First-principles data

Compound  Space group  Method  Result
C8H22I6N2Sn2  C2/c  r2SCAN+rVV10  number of 5p electrons per tin atom in filled states 1.6; centroid of the occupied Sn 5p PDOS (E_VBM = 0) -2.64 eV; number of 2p electrons per carbon atom in filled states 3.0; centroid of the occupied C 2p PDOS (E_VBM = 0) -5.08 eV; number of 5p electrons per iodine atom in filled states 5.4; centroid of the occupied I 5p PDOS (E_VBM = 0) -1.67 eV
RbKTe5  Cm  r2SCAN+rVV10  number of 5p electrons per tellurium atom in filled states 4.3; centroid of the occupied Te 5p PDOS (E_VBM = 0) -2.65 eV
VNICl₃  P1̄  r2SCAN+U+rVV10  number of 3p electrons per chlorine atom in filled states 5.4; centroid of the occupied Cl 3p PDOS (E_VBM = 0) -2.63 eV
La₂CoCuGa  P2₁/m  r2SCAN  number of 3d electrons per copper atom in filled states 9.7; occupied Cu 3d band center relative to the Fermi level -3.11 eV; number of 4s electrons per gallium atom in filled states 1.2; occupied Ga 4s band center relative to the Fermi level -6.26 eV; number of 4p electrons per gallium atom in filled states 2.3; occupied Ga 4p band center relative to the Fermi level -2.10 eV